Simulation summary

Compound	Case	Theory	Remark	Result
CuCl(110) surface	ligand transfer Cl* + BBr3 → Br* + BClBr2, which hands Br to a top Cu atom (originally bonded to 3 Cl), 1.60 nm² slab cell	r²SCAN+rVV10	not checked against measurements; the whole slab distorted, so it may not be the real surface	E_ads of the reactant prior to reaction (more negative = stronger binding) -0.62 eV; ΔE_rxn (separated reactants → adsorbed products, before desorption) -0.12 eV; ΔE_rxn (separated reactants → separated products, lowest-energy surface configuration found) -0.35 eV
clean Ge(001)-(2×1) surface	reaction InCl3(g) → InCl2* + Cl* (dissociative adsorption; the two halves go to neighbouring atoms of two dimers in one row) at whichever two nearby dimer atoms give the lowest path (bare Ge and bare Ge), in-plane supercell area 2.56 nm²	rev-vdW-DF2//r²SCAN+rVV10	not checked against measurements	adsorption energy before reaction, E(adsorbed) − E(separated) -2.43 eV